Simulation summary

Calculations on KAg2SbSe4 in #121 with MS1 (remark: doubtful: it includes the strain energy of another functional's geometry) yield a ΔH_f of -0.38 eV/atom.

With r²SCAN, we obtain for Ni6Co5Pt in Pm a ΔH_f of -0.01 eV/atom.

With HSE, we obtain for β-cristobalite silica in #122 a ΔH_f of -2.98 eV/atom. Experiment gives SiO2 (alpha quartz, P3121) a formation enthalpy of -910.94 kJ/mol.

With optB88-vdW, we obtain for a sheet of CuNb2Se6 in #12 (1 layer) (remark: doubtful: it includes the strain energy of another functional's geometry) a ΔH_f of -0.51 eV/atom.

With r²SCAN+D3(BJ)-ATM, we obtain for Mg2Ag3In in P-3m1 a ΔH_f of -0.18 eV/atom.

Calculations on ordered In0.4Ga0.6As0.6Sb0.4 in #44 with PET-OMat-S+D3(BJ) (machine-learned potential) yield a ΔH_f of -0.13 eV/atom.

Calculations on K2LiRhH6 in #225 with RPA@r²SCAN (remark: doubtful: it includes the strain energy of another functional's geometry) yield a ΔH_f of -0.35 eV/atom.

With r²SCAN, we obtain for Pb6Sn2Te5S3 in Cm a ΔH_f of -0.47 eV/atom.

With GGA-PBEsol, we obtain for YHOS in #11 a ΔH_f of -2.14 eV/atom.

With r²SCAN, we obtain for MgMnPd6 in I4mm (remark: doubtful: it includes the strain energy of another functional's geometry) a ΔH_f of -0.42 eV/atom.

With HSE, we obtain for La3RhIn4 in #229 (remark: doubtful: it includes the strain energy of another functional's geometry) a ΔH_f of -0.29 eV/atom.

Calculations on TaPtS2Se2 in #8 with r²SCAN+D3(BJ) yield a ΔH_f of -0.71 eV/atom.

Calculations on LaYLu4N6 in #5 with WC (remark: doubtful: it includes the strain energy of another functional's geometry) yield a ΔH_f of -2.05 eV/atom.

Calculations on CaNi2Ga2 in P4/nmm with WC yield a ΔH_f of -0.44 eV/atom.

Calculations on Pt6S7O in #155 with SevenNet-l3i5 (machine-learned potential) yield a ΔH_f of -0.16 eV/atom.

Calculations on orthorhombic perovskite YGaO3 with GGA-PBEsol yield a ΔH_f of -2.81 eV/atom.